Crystal, Symmetry, System, Theory, Remark, Result
RhKP, "P4/nmm, No. 129", compare: mixture, RPBE against the same mixture, -, energy in RPBE above the mixture of its competing phases -3 meV per atom
"HfO2: monoclinic HfO2 with 1 C and 2 N added, and 2 O removed, structure fa5ecd", -, -, our DFT code (PBEsol), -, energy from the start -2.52 eV
Rh2Pt7Te8, "R3m, No. 160", -, r2SCAN+rVV10, -, density 11.51 g/cm³; energy above competing phases 17 meV/atom; cohesive energy 4.72 eV/atom; states at Fermi level 0.50 per eV per atom
gallia (Ga2O3), "P-3m1, No. 164", (01-11) surface, r2SCAN+rVV10, perhaps lowered by a distortion, surface energy 0.47 J/m2
Pt3Pd-covered osmium (0001) strained by −1.5% and held at 25 °C under 1 Pa, -, -, VASP (RPBE), -, lowest exchange energy with the second layer 0.85 eV; barrier of O + H 1.03 eV; barrier of OH + H 0.73 eV; log10 of the cleaning time in seconds 4.02
sodium lithium tetraborate (NaLiB4O7), "Fdd2, No. 43", -, r2SCAN, -, volume 9.2 Å³/atom
Nb2KSe4, "P-3m1, No. 164", -, r2SCAN, -, net moment 0.00 μB/atom
Cs2SnF4, I4mm, -, r2SCAN+rVV10, -, calculated band gap 3.70 eV
1.6-µm-thick AlGaAs2 layer doped at 1 × 10¹⁵ cm⁻³, -, -, golden-rule ionisation rates on PBE orbitals with energies matched to HSE06, -, electrons' ionisation threshold 3.28 eV
Al2MgGeAs4, "I-4, No. 82", -, r2SCAN, -, volume 23.7 Å³/atom
double perovskite InAgCs2F6, -, -, HSE06, -, calculated band gap 4.14 eV
ordered Sc0.5Ga0.5N, "R3m, No. 160", -, HSE06+D3, -, energy of formation -1.15 eV/atom